Calculated properties

single Ir adatom at an A-type step on Ir(111) with Ta in every other edge site
functional: transition-state theory on r2SCAN+rVV10
remark: this method missed its lab check on barriers; the added element's arrangement is assumed
terrace hopping rate per path at 25 °C: 37000 s⁻¹
terrace hopping rate per path at 100 °C: 1.4e+06 s⁻¹
terrace hopping rate per path at 250 °C: 8.4e+07 s⁻¹
terrace hopping rate per path at 400 °C: 8.2e+08 s⁻¹

free pair of neutral sodium and aluminum atoms, head-on impact, CM-frame energies, lowest electronic state obtained
functional: scalar-relativistic PBE0
remark: not checked against measurements
distance of closest approach at 1 eV: 2.086 Å
distance of closest approach at 3 eV: 1.790 Å
distance of closest approach at 10 eV: 1.366 Å
distance of closest approach at 30 eV: 1.048 Å
distance of closest approach at 100 eV: 0.787 Å
distance of closest approach at 300 eV: 0.567 Å

aluminium in Fm-3m, Al-site Li at the energy barrier top for 1/6[11-2] shear on (111)
functional: DFT-r2SCAN
shortest interatomic distance from Li at the site adjacent to the fault plane (closest site): 2.766 Å
nearest-neighbor distance of Li far from the fault: 2.814 Å
relaxation volume far from the fault: 0.1 Å3

β-Si3N4(0001) with 6.0 NH2 and 6.0 NH per nm², surface N atom (bonded to Si, and to Mo of the adsorbate; accepting an H bond from N; level with the adsorbate-free surface's top heavy atom) beside the adsorbed product of the step N-MoF5* + N2H4 → N-MoF4(NHNH2)* + HF (earlier: MoF6 binds at N-H and loses F as HF), coverage 0.67 per nm²
functional: HSE06 ΔSCF on r2SCAN+rVV10 geometries
remark: its lab check passed, but had no case like this; the product may have lower forms
BE(N 1s) relative to E_vac of the surface prior to adsorption (single-line experimental calibration): 400.83 eV
binding energy offset of the nitrogen 1s photoemission peak from the substrate's own peak: 0.40 eV

the reaction Ru(C2H5)F4* → RuF4* + C2H5* on Ru(0001)
functional: harmonic transition-state theory on r2SCAN+rVV10//rev-vdW-DF2
remark: the same calculation in rev-vdW-DF2 missed its lab check on barriers; the saddle has no imaginary mode on a rigid slab; further bonds break past the saddle
log10 k_fwd (s⁻¹) at 200 °C: 8.9
log10 k_fwd (s⁻¹) at 300 °C: 9.6
log10 k_fwd (s⁻¹) at 400 °C: 10.1
log₁₀(k_−1/s⁻¹), reverse step, per site with θ = 1 for each reacting adsorbate, T = 300 °C: 7.6

SiH2(NMe2)2 adsorbed on bare monoclinic HfO2(-111), coverage 0.76 per nm², intact
functional: r2SCAN+rVV10
shortest interfacial N-Hf bond, adsorbate N to substrate Hf: 2.26 Å
shortest interfacial Si-O bond, adsorbate Si to substrate O: 1.76 Å
largest Δr(Si–N) upon adsorption: 0.219 Å
largest Δr(C–N) upon adsorption: 0.034 Å

gold dialuminide in Fm-3m, nitrogen interstitial (N_i), p(N2) = 1 bar, compound formation neglected
functional: RPBE on rescaled r2SCAN geometries
remark: not checked against measurements
base-10 logarithm of the solid solubility of nitrogen at 100 °C in atoms per matrix atom: -26.3
base-10 logarithm of the solid solubility of nitrogen at 400 °C in atoms per matrix atom: -16.1
base-10 logarithm of the solid solubility of nitrogen at 800 °C in atoms per matrix atom: -11.3

reactant-side complex (gas-phase addition, WO2Cl2 + NH3 → W(NH2O)(OH)Cl2), calculated as a singlet
functional: ωB97X-D3(BJ)
molar entropy at 298 K and 1 bar referenced to the isolated reactants: -144.2 J/(mol K)
length of the extra tungsten-nitrogen bond connecting the two reaction partners: 2.27 Å
MBO(W–N) for the additional bond between reactants 1 and 2: 0.45
q_Hirshfeld (first reactant fragment): -0.32 e

gas-phase reaction MoEt6 → MoHEt5 + C2H4
functional: PBE0-D3(BJ)
imaginary frequency of the transition state (absolute value): 85 cm⁻¹
dTS(C-H), breaking bond: 2.303 Å
dTS(Mo-C), breaking bond: 3.015 Å
Mo-H distance of the forming bond at the TS: 1.641 Å

erbium-doped HfO2 in the polar Pca2_1 phase, Er on 6.25% of cation sites with compensating V_O on 1.56% of O sites, fully relaxed, one Hf30Er2O63 SQS, uniform switching through the tetragonal P4_2/nmc structure
functional: HSE06 on r2SCAN+rVV10 geometries
remark: the tetragonal structure is distorted; 4f levels left out
theoretical band gap Eg (at the transition state): 5.52 eV

the gas-phase dissociative electron attachment e⁻ + IrO2I2 → IrO2I⁻ + I
functional: r2SCAN-D4//ωB97X-D3(BJ)
remark: not checked against measurements
thermochemical reaction threshold ΔE(0 K): -1.61 eV

monoclinic (P21/c) ZrO2 with Y on 12.5% of the cation sites and W on 6.25% of the cation sites, stress-free, one quasi-random Zr26Y4W2O64 cell
functional: r2SCAN+rVV10
mean strain-clamped static permittivity, electronic plus ionic: 20.7
smallest principal component of the clamped static dielectric tensor: 16.5
intermediate principal static dielectric constant at constant strain: 21.9
highest principal component of the static clamped-strain permittivity: 23.7

solid-state Y(C5H5)3, molecules joined by long bonds, space group P21/c, 8 formula units per primitive cell, hypothetical packing copied from the Ho analogue
functional: r2SCAN+rVV10//rev-vdW-DF2
remark: the same calculation in rev-vdW-DF2 missed its lab check on differences between like compounds
energy of sublimation in the static-lattice approximation: 136.6 kJ/mol
estimated sublimation enthalpy ΔH_sub at 298 K (static ΔE_sub − 2RT): 131.7 kJ/mol

the reaction Mo(PhMe)2* → Mo(cyclo[C(CH2)CHCHCHCHCH])(PhMe)* + H* on Mo(110)
functional: harmonic transition-state theory on r2SCAN+rVV10//rev-vdW-DF2
remark: the same calculation in rev-vdW-DF2 missed its lab check on barriers
log10 k_fwd (s⁻¹) at 200 °C: 9.6
log10 k_fwd (s⁻¹) at 300 °C: 10.2
log10 k_fwd (s⁻¹) at 400 °C: 10.6
log₁₀(k_−1/s⁻¹), reverse step, per site with θ = 1 for each reacting adsorbate, T = 300 °C: -24.7
log10 of the reactive sticking coefficient at 300 °C: 0.0

MgAu2Ga in P63/mmc
functional: DFT-HSE06
remark: not checked against measurements
resistivity–mean free path product for transport along a, constant-λ approximation: 11.4 ×10⁻¹⁶ Ω m²
ρ₀λ product along c (constant mean free path approximation): 25.7 ×10⁻¹⁶ Ω m²
(ρ₀λ)_avg, average over transport directions, constant mean free path: 14.0 ×10⁻¹⁶ Ω m²

an isolated pair of neutral Ca and Se atoms, lowest electronic state found, classical scattering by the repulsive part of the potential, by centre-of-mass energy
functional: scalar-relativistic ωB97M-V
remark: not checked against measurements
MTCS at 100 eV: 4.06 Å²
MTCS at 300 eV: 2.39 Å²
MTCS at 1000 eV: 1.16 Å²
MTCS at 3000 eV: 0.568 Å²

InGaZnO4 in P2/m, Tc on Ga's site, Ga and Zn ordered in rows, charge +2, spin 1, about Cs symmetry, nucleus: In with 6 O at 2.13 to 2.26 Å, 3.67 Å from the atom with the most spin, mean of 2 alike
functional: DFT-HSE06
remark: the isotropic part lacks core polarization
¹¹⁵In HFC tensor principal value closest to zero: 12.5 MHz
principal ¹¹⁵In hyperfine coupling constant of intermediate magnitude: 12.8 MHz
principal ¹¹⁵In hyperfine coupling constant of largest magnitude: 18.2 MHz

theta-aluminium oxide, interstitial hydrogen (H_i) diffusion, path: the lowest for long-range travel along one line, charge -1
functional: DFT-r2SCAN
remark: not checked against measurements
lowest eigenvalue of the saddle-point elastic dipole tensor relative to the orientation-averaged ground state (positive for lattice expansion): -9.1 eV
middle eigenvalue of ΔP = P_saddle − ⟨P_ground state⟩, with ⟨ ⟩ the average over orientations (positive for lattice expansion): 4.0 eV
max. principal value of the migration dipole tensor, transition state minus orientational average of the ground state (> 0 for expansion): 10.2 eV

ZrAl in Cmcm, native zirconium interstitial (Zr_i), in an interstitial hole (non-split), lowest formation energy among the sites found
functional: PBEsol + dilute-defect thermodynamics with r2SCAN vibrations
remark: not checked against measurements
log10 of the equilibrium defect concentration per lattice site at 400 °C in the stoichiometric crystal: -24.6
log₁₀ of the thermal-equilibrium defect concentration per lattice site at 400 °C for an 0.2 at.% Al excess: -27.4
log₁₀ of the thermal-equilibrium defect concentration per lattice site at 400 °C for an 0.2 at.% Zr excess: -21.7

α-cristobalite SiO2(101) with 4.9 single silanols per nm², reaction O-Zr(NMe2)3* + NH3 → O-Zr(NH2)(NMe2)2* + HNMe2 (co-reactant's ligand exchange; following O-H* + Zr(NMe2)4 → O-Zr(NMe2)3* + HNMe2; the grafted Zr is bonded to one O and one OH of the surface), 1.63 nm² cell
functional: ωB97M-V//r2SCAN+rVV10
remark: r2SCAN+rVV10 missed its lab check on barriers; a barrierless path may exist; a lower path may exist; other bonds change too
energy barrier of the reverse surface reaction, from adsorbed products: 2.44 eV

gaseous RhF2(NH2), name: amidodifluororhodium
functional: ωB97M-V//ωB97X-D3(BJ)
remark: not checked against measurements
vertical detachment energy of the anion: 3.19 eV

polar orthorhombic (Pca21) ZrO2 with Mo on 12.5% of the cation sites and compensating vacancies on 6.25% of the cation sites, stress-free, one quasi-random Zr26Mo4O64 cell, single domain, axis 1 the long one and 3 along the polarization as counted from fluorite
functional: DFT (LDA)
remark: not checked against measurements
piezoelectric coefficient e31: -1.48 C/m2
piezoelectric coefficient e32: -1.95 C/m2
piezoelectric coefficient e15: -0.20 C/m2
piezoelectric coefficient e24: 0.88 C/m2

cluster of 2 Ag atoms on the 2×1-reconstructed Si(100) surface with one H adsorbed on each dimer atom, no chemical reaction with the support
functional: rev-vdW-DF2
remark: the same calculation in r2SCAN+rVV10 missed its lab check
energy of the heaped or upright form less the flat-lying form: 0.18 eV

Ti_3 on single-layer MoS2
functional: r2SCAN+rVV10
remark: this method missed its lab check; reactions weren't searched for, so a lower one may exist
energy of the surface-bond-breaking configuration relative to the lowest-energy intact configuration: -2.74 eV